Computed values

A bismuth-on-vanadium substitution in ScVO<sub>4</sub> (scandium vanadium oxide) (C2/c, monoclinic) (1/4 substitution) was studied in hybrid DFT (HSE06) (remark: doubtful: two programs disagree under PBEsol), where its substitutional energy equals 6.8 eV.

Within DFT (PBEsol), a germanium-on-arsenic substitution in ordered GaP<sub>0.75</sub>As<sub>0.25</sub> (Cmc2<sub>1</sub>, orthorhombic) (1/4 substitution) is found to have a substitutional energy of 1.3 eV.

Within DFT (r2SCAN), a germanium-on-silicon substitution in Ti<sub>6</sub>GaSi (titanium gallium silicide) (P-6m2, hexagonal) (1/6 substitution) is found to have a substitutional energy of 0.1 eV.

An arsenic-on-germanium substitution (site 3 of 3) in ZrCo<sub>6</sub>Ge<sub>6</sub> (zirconium cobalt germanide) (Immm, orthorhombic) (1/12 substitution) was studied in r2SCAN+SOC (remark: doubtful: it includes the strain energy of another functional's geometry), where its substitutional energy equals 0.1 eV.

Within MACE-MPA-0 (machine-learned potential), a zirconium-on-titanium substitution (site 2 of 2) in Ti<sub>2</sub>MoAl<sub>5</sub> intermetallic (P4/mmm, tetragonal) (1/8 substitution) is found to have a substitutional energy of 0.2 eV.

Within PET-OMat-S (machine-learned potential), Mn substituting for Cu in Ca2Pt3Cu (R-3m) (1 in 4) is found to have a substitutional energy of 0.1 eV.

In substituting for Ga in La2Ni2Ga (C2/c) (1 in 6) was studied in DFT (r2SCAN), where its substitutional energy equals 0.3 eV.

Within DFT (LDA), Si substituting for P (next to 2 Ga and 2 In) in In2GaAlP4 (Amm2) (1 in 24) (remark: doubtful: it includes the strain energy of another functional's geometry) is found to have a substitutional energy of 1.7 eV.

Within DFT (PBEsol), a lithium-on-platinum substitution (next to 10 Pt and 2 V) in VPt<sub>8</sub> intermetallic (I4/mmm, tetragonal) (1/24 substitution) is found to have a substitutional energy of -1.1 eV.

Within rVV10, a bismuth-on-selenium substitution (site 2 of 4) in Mo<sub>4</sub>TaS<sub>6</sub>Se<sub>4</sub> (Cm, monoclinic) (1/8 substitution) is found to have a substitutional energy of 2.0 eV.

An arsenic-on-tellurium substitution (site 1 of 2) in TiTe<sub>2</sub> (titanium telluride) (P6<sub>3</sub>mc, hexagonal) (1/16 substitution) was studied in SevenNet-l3i5 (machine-learned potential) (remark: doubtful: it includes the strain energy of another functional's geometry), where its substitutional energy equals 0.6 eV.

A copper-on-bismuth substitution in SrBi<sub>2</sub>O<sub>6</sub> (strontium bismuth oxide) (P-31m, trigonal) (1/6 substitution) was studied in r2SCAN+rVV10, where its substitutional energy equals 3.8 eV.

Rh substituting for Si in Bi4Si3O12 (I-43d) (1 in 6) was studied in hybrid DFT (HSE06) (remark: doubtful: it includes the strain energy of another functional's geometry), where its substitutional energy equals 9.2 eV.

Al substituting for Ge (site 2 of 2) in SnGe3O8 (C2) (1 in 6) was studied in DFT (r2SCAN), where its substitutional energy equals -0.9 eV.

Within DFT (PBEsol), a strontium-on-barium substitution in BaLa<sub>2</sub>O<sub>4</sub> (barium lanthanum oxide) (Fd-3m, cubic) (1/4 substitution) is found to have a substitutional energy of 0.0 eV.

A chromium-on-molybdenum substitution in Nb<sub>4</sub>MoSi<sub>3</sub> (niobium molybdenum silicide) (C2/c, monoclinic) (1/4 substitution) was studied in DFT (PBEsol), where its substitutional energy equals 0.2 eV.

Within DFT (r2SCAN), a lead-on-aluminum substitution (next to 4 As) in ordered Ga<sub>0.25</sub>Al<sub>0.75</sub>P<sub>0.25</sub>As<sub>0.75</sub> (Amm2, orthorhombic) (1/18 substitution) (remark: doubtful) is found to have a substitutional energy of 2.6 eV.

Within DFT (r2SCAN), a platinum-on-palladium substitution (6-fold site) in La<sub>6</sub>Pd<sub>13</sub>Zn<sub>4</sub> intermetallic (Im-3m, cubic) (1/26 substitution) is found to have a substitutional energy of -1.0 eV.

A germanium-on-tellurium substitution in zinc-blende BeTe (1/27 substitution) was studied in r2SCAN+D3(BJ) (remark: doubtful: it includes the strain energy of another functional's geometry), where its substitutional energy equals 3.6 eV.

A silicon-on-aluminum substitution (site 2 of 2) in ordered Ga<sub>0.75</sub>Al<sub>0.25</sub>As (R3m, rhombohedral) (1/6 substitution) was studied in DFT (r2SCAN) (remark: doubtful), where its substitutional energy equals 2.2 eV.

Within DFT (PBEsol), Pt substituting for Co in FeCoAl2 (P4/mmm) (1 in 8) is found to have a substitutional energy of -0.9 eV.

Within SG4, Si substituting for Ga in In2GaP2Sb (Imm2) (1 in 5) (remark: doubtful: it includes the strain energy of another functional's geometry) is found to have a substitutional energy of 1.1 eV.

Within SevenNet-0 (machine-learned potential), La substituting for Hf in Hf2Cr3Si (P63/mmc) (1 in 12) is found to have a substitutional energy of 2.2 eV.

An indium-on-platinum substitution (next to 6 Te) in mitrofanovite Pt<sub>3</sub>Te<sub>4</sub> (1/12 substitution) was studied in r2SCAN+D3(BJ)-ATM, where its substitutional energy equals 1.0 eV.